First-principles data

| formula | space group | system | functional | remark | result | experiment |
|---|---|---|---|---|---|---|
| Nb2AlC MAX phase | P63/mmc | As substituting for Nb, 1 in 16 | PBEsol | - | near-Fermi-level density of states (DOS, window half-width ≈ 0.4 eV) 0.386 states/eV per atom | - |
| Na₂CN₂ | C2/m | (010) slab, 9.9 Å thin film | N12 | doubtful: it includes the strain energy of another functional's geometry | specific surface energy 0.26 J m⁻² | - |
| BaHfWN₄ | P2₁/m | - | LDA | - | effective mass of electrons 1.65 m₀ | - |
| Pt2Cu3Al4 | P2/m | neutral Cu vacancy (next to 5 Al, 2 Cu and 3 Pt), 36-atom cell, from the pure elements | LDA | doubtful: it includes the strain energy of another functional's geometry | E_f 0.58 eV | - |
| Cu2SnBi | P-3m1 | (10-10) surface, 7.3 Å film | r2SCAN | - | work function φ 4.34 eV | - |
| ScHf₂ZrN₄ | P2/m | S_{N} (next to 3 Hf, 1 Sc and 2 Zr), on 1 of 16 sublattice sites | HSE06 | - | substitutional energy 2.56 eV | - |
| ScPtNiGa | P6₃mc | - | PBEsol | - | E_f -0.83 eV/atom | - |
| SnGe₂ | Cmcm | - | rVV10 | - | near-Fermi-level density of states (DOS, window half-width ≈ 0.4 eV) 0.204 states/eV per atom | - |
| In₃GaN₄ | P-4m2 | V_{In}× (site 1 of 2), 32-site supercell | r2SCAN+rVV10 | - | total magnetization of the cell 3 μB; largest local magnetic moment (spin contribution) 0.720 μB | - |
| Ca₄Ga₂N | I4₁/amd | (101) slab, 9.3 Å thin film | HISS | - | near-Fermi-level density of states (DOS, window half-width ≈ 0.2 eV) 0.291 states/eV per atom | - |
| IrRh2Ni2Al5 | P4/mmm | - | PET-OMat-S (machine-learned potential) | without LO-TO splitting | maximum zone-center phonon frequency (no LO-TO splitting) 400 cm-1 | - |
| SrMgAuAg | R3m | (11-20) surface, 11.7 Å film | HSE06 | - | calculated electronic band gap 0.00 eV | - |
| Cs₂SnBr₄I₂ | I4/mmm | - | r2SCAN | - | E_f -1.45 eV/atom | - |
| ScHfZr₆ | P-6m2 | Ta_{Zr} (site 1 of 2), on 1 of 18 sublattice sites | PET-OMat-S (machine-learned potential) | - | substitutional energy 0.55 eV | - |
| LiBa₂PtO₆ | Fm-3m | Co_{Pt}, on 1 of 4 sublattice sites | r2SCAN | - | substitutional energy -1.23 eV | - |
| Hf₂Ti₂SnS₁₀ | C2/m | 2D form, 2-layer stack | r2SCAN+D3(BJ) | - | average distance from each atom to its closest neighbor 2.464 Å; distance between the outermost atomic planes 8.805 Å; average spacing between adjacent layers 5.842 Å | - |
| La2FeCoO6 | R-3 | (11-20) surface, 5.4 Å film | HSE06 | - | calculated electronic band gap 2.37 eV | - |
| In₂AlAs₂Sb | Cm | (010) slab, 8.6 Å thin film | HSE06 | - | E_vac − E_VBM 5.29 eV | - |
| Hf₆PtTe₂ | P-62m | - | PBEsol | - | near-Fermi-level density of states (DOS, window half-width ≈ 0.2 eV) 0.532 states/eV per atom; G_Hill 58.88 GPa; Hill Young's modulus EH 155.0 GPa; elastic stiffness coefficient c11 220.4 GPa; elastic stiffness coefficient c12 103.1 GPa; elastic stiffness coefficient c13 107.2 GPa | - |
| La2Ni2Ga | C2/c | (010) surface, 8.2 Å film | PBEsol | - | specific surface energy 1.23 J m⁻² | - |
| Pd₅Te | C2/m | (110) slab, 9.2 Å thin film | HSEsol | - | work function φ 5.05 eV | - |
| Lu5ScZn5Si | Cmm2 | - | r2SCAN | - | calculated electronic band gap 0.00 eV | - |
| MgTi₄N₅ | Immm | (010) slab, 6.3 Å thin film | r2SCAN | - | work function φ 2.78 eV | - |
| Fe₂Co₃Ni₂ | R3m | (11-20) slab, 4.9 Å thin film | r2SCAN+rVV10 | - | net magnetic moment μ 1.91 μB per atom | - |
| Hf₃Rh₃Ni₂B | P-62m | Hf_{Rh}×, 27-atom supercell, referenced to the pure elements | HSE06 | doubtful: it includes the strain energy of another functional's geometry | E_f 2.60 eV | - |
| chalcopyrite CuInSe₂ | - | - | HSE12s | - | calculated maximum bandgap in the neighbourhood of the Fermi energy 1.097 eV; calculated energy separation between the highest filled and lowest empty states 1.097 eV | band gap 1.04 eV (chalcopyrite) |
| NaSr₃PbB₃N₆ | R-3m | - | r2SCAN | - | average volume per atom 15.3 Å^3/atom | - |
| Ge₁₁C | C2 | (100) slab, 8.1 Å thin film | PBEsol | - | work function φ 4.46 eV | - |
| Bi₂Sb₄SeTe₈ | C2/m | - | HSE06+D3(BJ) | doubtful: it includes the strain energy of another functional's geometry | E_f -0.17 eV/atom | - |
| YCuP | I4₁md | (110) slab, 6.9 Å thin film | PBEsol | - | specific surface energy 1.52 J m⁻² | - |
| HfS3 | P21/m | Bi substituting for Hf, 1 in 8 | r2SCAN+rVV10 | - | total magnetization of the cell 1 μB; largest local magnetic moment (spin contribution) 0.117 μB | - |
| BiSb₃S₃Te₃ | - | 2D form | LDA | - | calculated maximum bandgap in the neighbourhood of the Fermi energy 0.495 eV; calculated energy separation between the highest filled and lowest empty states 0.495 eV | - |